Calculated properties

Crystal & Space group & System & Functional & Remark & Specific surface energy [J/m^2] & measured \\
\hline
(110)-oriented ordered W$_{0.5}$Mo$_{0.5}$Si$_{2}$ surface & P4/mmm & 6.8 Å thin film & r2SCAN & - & 2.35 & - \\
(11$\bar{2}$0)-oriented MoRu surface & P$\bar{6}$m2 & 4.1 Å thin film & PET-OMAD-S (machine-learned potential) & - & 2.85 & - \\
Ni$_{2}$Ge (dinickel germanide) & P6$_{3}$/mmc & (10$\bar{1}$0) surface, 13.8 Å thin film & PET-OMat-S (machine-learned potential) & - & 1.60 & - \\
(100)-oriented tetragonal perovskite barium lead oxide surface & - & 6.0 Å thin film & PBE+D3 & doubtful: it includes the strain energy of another functional's geometry & 0.87 & - \\
(111)-oriented L12 PtAu$_{3}$ surface & - & 9.3 Å thin film & WC & doubtful: it includes the strain energy of another functional's geometry & 1.17 & - \\
(100)-oriented Ta$_{2}$Nb$_{3}$WC$_{6}$ surface & C2/m & 4.7 Å thin film & PBEsol & - & 3.52 & - \\
(100)-oriented In$_{3}$PAsSb surface & Imm2 & 4.4 Å thin film & PBEsol & doubtful: it includes the strain energy of another functional's geometry & 0.47 & - \\
Ag2CuSn & Pmmn & (100) surface, 4.7 Å film & PET-OMat-S (machine-learned potential) & - & 0.64 & - \\
wurtzite AlP & P63mc & (10-10) surface, 6.7 Å film & BLYP & doubtful: it includes the strain energy of another functional's geometry & 0.67 & - \\
(100)-oriented orthorhombic ruthenium diboride surface & - & 8.5 Å thin film & MACE-MPA-0 (machine-learned potential) & - & 2.39 & - \\
GaAlPSb & R3m & (11-20) surface, 4.1 Å film & PBE & doubtful: it includes the strain energy of another functional's geometry & 0.42 & - \\
(110)-oriented ordered W$_{0.5}$Mo$_{0.5}$ surface & P4/mmm & 4.5 Å thin film & PBE & - & 2.88 & - \\
(010)-oriented W$_{2}$TiVO$_{8}$ surface & Cmmm & 10.3 Å thin film & PBE & doubtful & 0.90 & - \\
orthorhombic SrSnO3 & Pnma & (001) surface, 5.8 Å film & CHGNet 0.3.0 (machine-learned potential) & - & 0.81 & - \\
ZnGeN$_{2}$ (zinc germanium dinitride) & R3m & (11$\bar{2}$0) surface, 8.0 Å thin film & PET-OMat-S+D3(BJ) (machine-learned potential) & - & 1.52 & - \\
fcc Ca & Fm-3m & (110) surface, 5.8 Å film & MEAM (force field) & - & 0.46 & - \\
(100)-oriented ordered Hf$_{0.5}$Ti$_{0.5}$O$_{2}$ surface & Pmma & 7.8 Å thin film & PBE & doubtful: it includes the strain energy of another functional's geometry & 0.71 & - \\
(11$\bar{2}$0)-oriented InGaAlAs$_{3}$ surface & P3m1 & 4.1 Å thin film & PBE+D3(BJ) & doubtful: it includes the strain energy of another functional's geometry & 0.65 & - \\
(100)-oriented Cd$_{2}$Hg$_{3}$Se$_{2}$Te$_{3}$ surface & Imm2 & 4.5 Å thin film & PBE & doubtful: it includes the strain energy of another functional's geometry & 0.10 & - \\
(11$\bar{2}$0)-oriented InAlPAs surface & R3m & 8.1 Å thin film & LDA & - & 0.82 & - \\
(001)-oriented B1 hafnium(IV) carbide surface & - & 11.6 Å thin film & r2SCAN & doubtful: it includes the strain energy of another functional's geometry & 1.88 & HfC (phase not stated): mean surface energy 1.825 J/m² (1773 K, multiphase equilibrium) \\
Ir$_{2}$P (diiridium phosphide) & Fm$\bar{3}$m & (111) surface, 6.5 Å thin film & PBE & - & 1.83 & - \\
(11$\bar{2}$0)-oriented SnCdSeTe surface & R3m & 6.4 Å thin film & PET-OMat-S (machine-learned potential) & - & 0.11 & - \\
RuRhAgAl & F-43m & (110) surface, 8.7 Å film & PW91 & doubtful: it includes the strain energy of another functional's geometry & 1.47 & - \\
(11$\bar{2}$0)-oriented ordered Ga$_{0.5}$Al$_{0.5}$N surface & P3m1 & 6.3 Å thin film & PBEsol+D3 & doubtful: it includes the strain energy of another functional's geometry & 2.50 & - \\
(110)-oriented NbRu$_{2}$Al surface & Fm$\bar{3}$m & 6.6 Å thin film & PBE & - & 2.51 & - \\
(11$\bar{2}$0)-oriented Pb$_{4}$SnS$_{5}$ surface & R$\bar{3}$m & 6.3 Å thin film & PBE & - & 0.47 & - \\
(110)-oriented VWSi$_{4}$ surface & C2/m & 11.9 Å thin film & PBE & - & 2.20 & - \\
(10$\bar{1}$0)-oriented EuIn$_{2}$Bi$_{2}$ surface & P$\bar{3}$m1 & 9.2 Å thin film & PBEsol & - & 0.54 & - \\
(001)-oriented YInN$_{2}$ surface & I4$_{1}$/amd & 11.6 Å thin film & WC & doubtful: it includes the strain energy of another functional's geometry & 1.14 & - \\
RhTe$_{2}$ (rhodium ditelluride) & Pnnm & (100) surface, 8.1 Å thin film & PET-OMAD-S (machine-learned potential) & - & 0.99 & - \\
(100)-oriented Ti$_{2}$Mo$_{2}$CN$_{3}$ surface & Imm2 & 5.7 Å thin film & MACE-MPA-0 (machine-learned potential) & - & 2.04 & - \\